CoNi2Ga6 [P-3m1], (10-10) surface, 10.4 Å film
functional: r2SCAN
average nearest-neighbour interatomic distance: 2.379 Å
geometric slab thickness excluding atomic radii: 9.114 Å
minimum atomic pair distance r_min: 2.326 Å

Al3Rh2Ti, (110)-cut slab, thickness ≈ 8 Å, indices referred to the ordered cell, Ru substituted for the outermost Al
functional: r2SCAN
calculated band-gap energy: 0.00 eV